Zr2Rh5Ga (Pbam, no. 55) by DFT-r2SCAN -> shear modulus G 96 GPa, E-modulus 251 GPa
Ba2Lu(BO3)2Cl (P21/m, no. 11) by r²SCAN+rVV10 -> crystal density 5.41 g cm⁻³, energy relative to the most stable decomposition products -6 meV atom⁻¹, cohesive energy of the solid 6.57 eV per atom
BaZn2 (Imma, no. 74) by r²SCAN+rVV10 -> atomic volume 25.1 Å3/atom
BaMg2Pt (Cmcm) by r²SCAN+rVV10 -> crystal density 6.00 g cm⁻³, energy relative to the most stable decomposition products -19 meV atom⁻¹, cohesive energy of the solid 3.59 eV per atom, density of states at the Fermi level 0.55 per eV per atom
MgMnTe2 (R3m, no. 160) by DFT-HSE06 -> computed bandgap 3.01 eV
CaIrGa3(1 1 0) slab (Pm-3m, no. 221) by the study of adsorption in HSE06+D4 (starting from r²SCAN's structures) (remark: on one of two sides that nearly tie) -> hydrogen adsorption energy E_ads at the HSE06-D4 level -0.69 eV, ΔE_H* − ΔE_S* at the HSE06-D4 level 1.62 eV
Mg3Ag4Ga (R-3m, no. 166) by DFT-r2SCAN -> atomic volume 17.5 Å3/atom
HgBiP (P3m1), (01-12) surface by r²SCAN+rVV10 (remark: perhaps lowered by a distortion) -> surface energy σ 0.48 J/m^2
GaGeSbO6 (P42nm, no. 102) by the study of doping limits (r²SCAN, against HSE06's band edges) -> EF − EV at the p-type doping limit 1.93 eV, E_CBM − E_pin for n-type doping 0.14 eV
WO(P2O7) (C2/m, no. 12) by r²SCAN+rVV10 -> magnetic moment per atom 0.00 μB/atom
Ra3Sb4 (Fdd2, no. 43) by r²SCAN+rVV10 -> crystal density 6.47 g cm⁻³, energy relative to the most stable decomposition products -31 meV atom⁻¹, cohesive energy of the solid 3.29 eV per atom
Co2BeSi (Fm-3m, no. 225) by DFT-r2SCAN -> magnetic moment per atom 0.00 μB/atom
HgHfS2 (P2/m) by vdW-DF3-opt2 -> magnetic moment per atom 0.00 μB/atom
pyrochlore Ce2Nd2O7 by DFT-HSE06 (remark: 4f levels left out) -> computed bandgap 4.00 eV
calcium tellurite (P21, no. 4) by DFT-r2SCAN -> magnetic moment per atom 0.00 μB/atom
Zr3Tc2Al (P4/mmm, no. 123) by DFT-r2SCAN -> atomic volume 18.2 Å3/atom